DFT results

[HSE] In3Ga3PSb5 (Cm): enthalpy of formation = -0.2 eV atom⁻¹
[HSE] GaSiO3 (P-31m): enthalpy of formation = -2.4 eV atom⁻¹
[AM05] ordered BaSe0.75Te0.25 (Pmmm) (remark: doubtful: it includes the strain energy of another functional's geometry): enthalpy of formation = -1.9 eV atom⁻¹
[HSE] V4Mo2MnFe (Pmm2): enthalpy of formation = 0.2 eV atom⁻¹
[TM] ordered Hf0.5Zr0.5IBrCl (C2) (remark: doubtful: it includes the strain energy of another functional's geometry): enthalpy of formation = -1.5 eV atom⁻¹
[PET-OMat-S (machine-learned potential)] NaIBr3 (P-1): enthalpy of formation = -0.8 eV atom⁻¹
[GGA-PBEsol] KPbBi (P63mc): enthalpy of formation = -0.2 eV atom⁻¹
[r²SCAN] Sc5GeSe2S3 (C2/m): enthalpy of formation = -1.9 eV atom⁻¹
[PET-MAD-S 1.6 (machine-learned potential)] 1T-titanium disulfide, free-standing 2D crystal, thickness 1 layer (remark: doubtful: it includes the strain energy of another functional's geometry): enthalpy of formation = -1.5 eV atom⁻¹
[r²SCAN+D3(BJ)] GeSiC (I-4m2): enthalpy of formation = 0.3 eV atom⁻¹
[SevenNet-0 (machine-learned potential)] Y3Cu4Si2Ge2 (Cm): enthalpy of formation = -0.7 eV atom⁻¹
[DFT-LDA] Co2AlSi (Fm-3m) (remark: doubtful: it includes the strain energy of another functional's geometry): enthalpy of formation = -0.7 eV atom⁻¹
[MACE-MPA-0 (machine-learned potential)] Co3GaAl2 (P4/mmm): enthalpy of formation = -0.5 eV atom⁻¹
[SG4] Pd4AgAu3Zn2 (Amm2): enthalpy of formation = -0.3 eV atom⁻¹
[r²SCAN] KInO2 (P63/mmc): enthalpy of formation = -1.8 eV atom⁻¹
[r²SCAN] Ba2Pt6GeAs (R-3m): enthalpy of formation = -0.7 eV atom⁻¹